HSE06-D3(BJ)//r2SCAN+rVV10 with a ωB97M-V cluster correction predicts that the etch step (*O)3SiH + HCl(g) → (*O)3SiCl + H2(g) (HCl replacing H) on α-cristobalite SiO2(101) with 4.9 single silanols per nm² (1.63 nm² cell) (remark: not checked against measurements) has an initial-state adsorption energy E_ad (negative for binding) of -0.48 eV, an E(separated products) − E(separated reactants) of -0.91 eV, an adsorbed product complex energy with respect to the isolated reactants of -0.99 eV and an energy required to desorb the volatile reaction product of 0.08 eV.

r2SCAN+rVV10 gives the reaction PH3(g) → PH2* + H* (dissociative adsorption) at two neighbouring top atoms (bare Si and bare Si) on otherwise H-covered Si(111) (1.15 nm² cell) (remark: not checked against measurements) a pre-reaction adsorption energy, negative when bound of -1.03 eV and a product energy referenced to the separated reactants of -2.62 eV.